Simulation summary

Compound & Symmetry & System & Method & Remark & Calculated E_g [eV] & experiment \\
\hline
I₃Rb₂Tl & Immm & (001) plane strained biaxially by -1.5% & TASK & - & 5.05 & - \\
Mo₃Te₈W & Imm2 & (010) plane strained biaxially by +1.5% & HSE06 hybrid DFT & - & 1.04 & - \\
BCu₂GaS₄ & I4̄ & +4.5% [100] uniaxial strain, lateral dimensions fixed & HSE06 hybrid DFT & - & 2.86 & - \\
S₃Sc₂ & P3̄m1 & - & r²SCAN+rVV10 & - & 1.90 & S3Sc2 (Fddd): band gap = 2.8 eV \\
Rb5BrI4 & I4/mmm & - & r2SCAN meta-GGA & - & 4.39 & - \\
MgYSn2 & P4/mmm & +2.25% shear strain between [001] and [110] & HSE06 hybrid DFT & - & 0.00 & - \\
ZnLaScCd & F-43m & - & HSE06 hybrid DFT & - & 0.00 & - \\
Ca2O2Cl3 & C2/m & -3% uniaxial strain along [100], other dimensions held & GGA-PBEsol & - & 0.00 & - \\
Ag₂HgTe₄Zr & I4̄2m & - & r²SCAN50 & - & 2.97 & - \\
AlIn₂Sc & P4/mmm & - & HSE12s & - & 0.00 & - \\
AsCl₆MgRb & P312 & - & evGW0@r²SCAN & - & 6.10 & - \\
Al₂CNSc₆ & Fm3̄m & - & HSE06 hybrid DFT & - & 0.00 & - \\
GeSeSnTe & R3m & (0001) plane strained biaxially by -1.5% & GGA-PBEsol & doubtful: the gap is so narrow that the bands may be crossed or inverted & 0.12 & - \\
CuSiZn & F4̄3m & - & HISS+SOC & - & 0.00 & - \\
Cl₂HgTl₂ & I4/mmm & - & GGA-PBEsol & - & 1.99 & - \\
beta-Mg₂Si & - & (111) plane strained biaxially by -1% & LAK & - & 0.75 & unstrained Mg2Si (antifluorite, Fm-3m): band gap = 0.78 eV \\